DFT results

Crystal & Case & Theory & Remark & Thermodynamic threshold energy at 0 K [eV] \\
\hline
the gas-phase dissociative ionization e⁻ + RhCl2(OH) → RhCl2⁺ + OH + 2 e⁻ & - & PBE0-D3(BJ)//ωB97X-D3(BJ) & not checked against measurements; a ground state's spin is unsure & 12.10 \\
gas-phase ion-pair formation e⁻ + Hdmae → NMe2⁻ + CH2CH2OH⁺ (rearranged) + e⁻ & parent molecule: 2-dimethylaminoethanol & r2SCAN-D4//ωB97X-D3(BJ) & not checked against measurements & 9.06 \\
the gas-phase dissociative electron attachment e⁻ + SiF3(NEt2) → SiF2(NEt2) + F⁻ & - & B2GP-PLYP-D3(BJ)//ωB97X-D3(BJ) & not checked against measurements & 3.58 \\
gas-phase ion-pair formation e⁻ + CuCl(CNMe) → Cu(CNMe)⁺ + Cl⁻ + e⁻ & CNMe: methyl isocyanide & B2GP-PLYP-D3(BJ)//ωB97X-D3(BJ) & not checked against measurements & 7.21 \\
gas-phase SiF$_{2}$⁺ production via e⁻ + SiF$_{2}$(NiPr$_{2}$) → SiF$_{2}$⁺ + NiPr$_{2}$ + 2e⁻ & - & ωB97M-V//ωB97X-D3(BJ) & not checked against measurements & 12.61 \\
gas-phase dissociative ionization e⁻ + BH2(NEtMe) → BH2 + NEtMe⁺ (rearranged) + 2 e⁻ & - & B2GP-PLYP-D3(BJ)//ωB97X-D3(BJ) & not checked against measurements & 10.73 \\
gas-phase electron-impact dissociative ionization Si(NCO)$_{4}$ + e⁻ → NCO⁺ + Si(NCO)$_{3}$ + 2e⁻ & - & PBE0-D3(BJ)//ωB97X-D3(BJ) & not checked against measurements & 16.91 \\
NCO⁻ formation from SiH(NCO) by gas-phase DEA with loss of neutral SiH & - & B2GP-PLYP-D3(BJ)//ωB97X-D3(BJ) & not checked against measurements & 1.19 \\
TaF$_{3}$(NH$_{2}$)⁻ formation by electron attachment to gas-phase TaF$_{4}$(NH$_{2}$) with loss of a neutral fluorine atom & - & r2SCAN-D4//ωB97X-D3(BJ) & not checked against measurements & 5.13 \\
gas-phase dissociative electron attachment e⁻ + Ir(CO)(CNMe) → Ir(CNMe)⁻ + CO & CNMe: methyl isocyanide & PBE0-D3(BJ)//ωB97X-D3(BJ) & not checked against measurements; includes a large, rough spin-orbit shift & 1.63 \\
TaHCl$_{3}$⁻ formation by electron attachment to gas-phase TaH$_{2}$Cl$_{3}$ with loss of a neutral hydrogen atom & - & CCSD(T)//ωB97X-D3(BJ) & not checked against measurements & 0.93 \\
gas-phase dissociative electron attachment e⁻ + MoOCl(NMe2) → MoO(NMe2) + Cl⁻ & - & r2SCAN-D4//ωB97X-D3(BJ) & not checked against measurements; a ground state's spin is unsure & 0.90 \\
gas-phase dissociative ionization e⁻ + (CH2SiCl2)2 → C2H4Cl3Si2 (SMILES Cl[Si]1C[Si](Cl)(Cl)C1) + Cl⁺ + 2 e⁻ & parent molecule: 1,1,3,3-tetrachloro-1,3-disilacyclobutane & ωB97M-V//ωB97X-D3(BJ) & not checked against measurements & 17.80 \\
gas-phase dissociative electron attachment e⁻ + WF5(OtBu) → WF4(OtBu) + F⁻ & - & ωB97M-V//ωB97X-D3(BJ) & not checked against measurements & 1.60 \\
gas-phase electron-impact dissociative ionization Fe(C$_{2}$H$_{4}$)(CO)$_{3}$ + e⁻ → C$_{2}$H$_{4}$⁺ + Fe(CO)$_{3}$ + 2e⁻ & - & r2SCAN-D4//ωB97X-D3(BJ) & not checked against measurements; a ground state's spin is unsure & 11.48 \\
dissociative electron ionisation of an isolated AsOI molecule giving neutral AsI, O⁺ and 2 outgoing electrons & - & B2GP-PLYP-D3(BJ)//ωB97X-D3(BJ) & not checked against measurements & 18.66 \\